Computed values

Calculations on the isolated neutral Be–Rb diatomic system (lowest electronic state found, interaction energy divided by the bare nuclear Coulomb repulsion) with scalar-relativistic r2SCAN (remark: not checked against measurements) yield a Coulomb screening factor for atoms 0.35 Å apart of 0.153, a Coulomb screening factor for atoms 0.4 Å apart of 0.127, a Coulomb screening factor for atoms 0.45 Å apart of 0.104, a Coulomb screening factor for atoms 0.5 Å apart of 0.0866, a Coulomb screening factor for atoms 0.6 Å apart of 0.0617 and a Coulomb screening factor for atoms 0.7 Å apart of 0.0461.
Calculations on an isolated pair of neutral Cl and Mo atoms (lowest electronic state found, the interaction energy over the bare nuclei's repulsion) with scalar-relativistic r2SCAN (remark: not checked against measurements) yield a Coulomb screening factor for atoms 0.25 Å apart of 0.189, a Coulomb screening factor for atoms 0.3 Å apart of 0.149, a Coulomb screening factor for atoms 0.35 Å apart of 0.121, a Coulomb screening factor for atoms 0.4 Å apart of 0.0977, a Coulomb screening factor for atoms 0.45 Å apart of 0.0782 and a Coulomb screening factor for atoms 0.5 Å apart of 0.0636.
Calculations on an isolated pair of neutral Ni and Br atoms (lowest electronic state found, the interaction energy over the bare nuclei's repulsion) with scalar-relativistic r2SCAN (remark: not checked against measurements) yield a Coulomb screening factor for atoms 1.2 Å apart of 0.00309, a Coulomb screening factor for atoms 1.3 Å apart of 0.00198, a Coulomb screening factor for atoms 1.4 Å apart of 0.00119, a Coulomb screening factor for atoms 1.5 Å apart of 0.000632, a Coulomb screening factor for atoms 1.6 Å apart of 0.000233 and a Coulomb screening factor for atoms 1.8 Å apart of -0.000241.
Calculations on the isolated neutral Sc–Te diatomic system (lowest electronic state found, interaction energy divided by the bare nuclear Coulomb repulsion) with scalar-relativistic r2SCAN (remark: not checked against measurements) yield a Coulomb screening factor for atoms 0.6 Å apart of 0.0400, a Coulomb screening factor for atoms 0.7 Å apart of 0.0275, a Coulomb screening factor for atoms 0.8 Å apart of 0.0198, a Coulomb screening factor for atoms 0.9 Å apart of 0.0148, a Coulomb screening factor for atoms 1 Å apart of 0.0112 and a Coulomb screening factor for atoms 1.1 Å apart of 0.00835.